Computed values

Task: estimate the rev-vdW-DF2 result for the reaction H2O* + O* → 2 OH* on Ru(0001) precovered with 11.8 O per nm² (1.02 nm² cell) (remark: this method missed its lab check on clean surfaces' barriers; the layer rearranges into a higher form than its reference, and a lower one may exist).
Answer: E_act vs. separately adsorbed reactants 0.85 eV

Task: estimate the r2SCAN+rVV10//rev-vdW-DF2 result for the conversion of adsorbed CHCHCHCHC(C)O and adsorbed oxygen into adsorbed CCHCHCHC(C)O and adsorbed OH on Ir(211) (remark: the same calculation in rev-vdW-DF2 missed its lab check; a much lower path may exist).
Answer: E_act vs. separately adsorbed reactants 2.14 eV

Task: estimate the RPBE//rev-vdW-DF2 result for the conversion of adsorbed CH2CHCHCH2 and adsorbed oxygen into adsorbed CH2CHCCH2 and adsorbed OH on Rh(111).
Answer: E_act vs. separately adsorbed reactants 1.58 eV

Task: estimate the r2SCAN+rVV10//rev-vdW-DF2 result for the reaction CH3OH* + Br* → CH3O* + HBr* on Mo(111) (remark: the same calculation in rev-vdW-DF2 missed its lab check).
Answer: E_act vs. separately adsorbed reactants 1.75 eV

Task: estimate the RPBE//rev-vdW-DF2 result for the reaction NH3* + O* → NH2* + OH* on Ni/Si-terminated NiSi(010) (axes b < a < c).
Answer: E_act vs. separately adsorbed reactants 0.49 eV

Q: What does r2SCAN+rVV10//rev-vdW-DF2 give for the Langmuir–Hinshelwood reaction between Al(CH3CH(CH2)CH3)3* and TiI4* giving Al(CH3CH(CH2)CH3)3I* and TiI3* on an Al-terminated γ-TiAl(110) slab (remark: the same calculation in rev-vdW-DF2 missed its lab check; the energy of spin polarization is rev-vdW-DF2's; an adsorbed state has a lower form, perhaps behind a barrier; the program warned about an electronic state; close to its periodic image, so may depend on the cell's size; a lower minimum lies just before the saddle; only an estimate, as no saddle converged; the slab's lower magnetic state isn't used; the top lies below the separated reactants or products)?
A: The E_act vs. separately adsorbed reactants is -0.74 eV.

Q: What does r2SCAN+rVV10//rev-vdW-DF2 give for the reaction MoCl5* + Si* → MoCl4* + SiCl* on Si-terminated hexagonal MoSi2(10-11) (remark: the same calculation in rev-vdW-DF2 missed its lab check; the surface itself rearranges)?
A: The E_act vs. separately adsorbed reactants is 1.41 eV.

Q: What does rev-vdW-DF2 give for the reaction TaBr5* + AlH3* → AlH3Br* + TaBr4* on the Al-terminated Al3Ta(110) surface (remark: this method missed its lab check)?
A: The E_act vs. separately adsorbed reactants is 0.84 eV.

Task: estimate the r2SCAN+rVV10//rev-vdW-DF2 result for the conversion of adsorbed CH2CCH and adsorbed oxygen into adsorbed CH2CC and adsorbed OH on Cu(111) (remark: the same calculation in rev-vdW-DF2 missed its lab check).
Answer: E_act vs. separately adsorbed reactants 0.86 eV

Q: What does r2SCAN+rVV10//rev-vdW-DF2 give for the step CoH* + H* ⟶ H2* + Co* on the Co(0001) slab (remark: the same calculation in rev-vdW-DF2 missed its lab check; probably too high; only an estimate, as no saddle converged)?
A: The E_act vs. separately adsorbed reactants is 0.83 eV.

Q: What does r2SCAN+rVV10//rev-vdW-DF2 give for the conversion of adsorbed CH3C(C)NCHC and adsorbed oxygen into adsorbed CH2C(C)NCHC and adsorbed OH on Ni(111) (remark: the same calculation in rev-vdW-DF2 missed its lab check)?
A: The E_act vs. separately adsorbed reactants is 1.19 eV.

Task: estimate the rev-vdW-DF2 result for the reaction RuO3(OH)* + H* → RuO3* + H2O* on Al-terminated RuAl(100) (remark: this method missed its lab check; a much lower path may exist; probably too high; only an estimate, as no saddle converged).
Answer: E_act vs. separately adsorbed reactants 2.24 eV

Task: estimate the r2SCAN+rVV10//rev-vdW-DF2 result for the reaction AlH(CH3)2* + RhCl3* → AlH(CH3)2Cl* + RhCl2* on the Al/Rh-terminated RhAl(110) surface (remark: the same calculation in rev-vdW-DF2 missed its lab check; a bond is so stretched that an adsorbate may be little more than its pieces; the saddle is only one stage's, and another may be higher; DFT didn't follow the whole path).
Answer: E_act vs. separately adsorbed reactants 0.23 eV

Task: estimate the RPBE//rev-vdW-DF2 result for the reaction between adsorbed CH and one oxygen adatom giving adsorbed OH and a carbon adatom on the (111) face of platinum.
Answer: E_act vs. separately adsorbed reactants 1.99 eV

Q: What does optB88-vdW//rev-vdW-DF2 give for the reaction H2* + F* → HF* + H* on Si-terminated C54-TiSi2(111) (remark: the same calculation in rev-vdW-DF2 missed its lab check; DFT didn't follow the whole path)?
A: The E_act vs. separately adsorbed reactants is 1.24 eV.

Q: What does r2SCAN+rVV10//rev-vdW-DF2 give for the reaction Al(CH3CH(CH2)CH3)* + H* → Al* + CH3CH(CH3)CH3* on Al-terminated θ-CuAl2(001) (remark: the same calculation in rev-vdW-DF2 missed its lab check; a lower minimum lies just before the saddle)?
A: The E_act vs. separately adsorbed reactants is 1.43 eV.